Computed values

* SiO2 (space group Ibam, no. 72): DFT-r2SCAN me* (DOS) 0.51 m_0, effective density of states in the conduction band at 300 K 9.1e+18 per cm³, energy of the next conduction band above the lowest one 2.85 eV, hole mass 4.7 m_0, valence-band density-of-states effective mass 11 m_0, effective density of states in the valence band at 300 K 9.6e+20 per cm³
* C14H22Cl4N2NiO10 (space group P-1, no. 2): r2SCAN+rVV10 me* (DOS) 9.4 m_0, effective density of states in the conduction band at 300 K 7.2e+20 per cm³, splitting between the lowest CB and the next like-spin CB 0.21 eV, separation between Ec↑ and Ec↓ 0.29 eV, valence-band density-of-states effective mass 11 m_0, effective density of states in the valence band at 300 K 9.5e+20 per cm³
* C9H8MnO8 (space group P-1, no. 2): r2SCAN+rVV10 me* (DOS) 11 m_0, effective density of states in the conduction band at 300 K 9.6e+20 per cm³, splitting between the lowest CB and the next like-spin CB 0.00 eV, hole mass 11 m_0, valence-band density-of-states effective mass 11 m_0, effective density of states in the valence band at 300 K 9.1e+20 per cm³
* Ca2AsAt (space group R-3m, no. 166): r2SCAN+rVV10 me* (DOS) 1.2 m_0, effective density of states in the conduction band at 300 K 3.1e+19 per cm³, energy of the next conduction band above the lowest one 1.01 eV, hole mass 1.5 m_0, valence-band density-of-states effective mass 2.2 m_0, effective density of states in the valence band at 300 K 8.2e+19 per cm³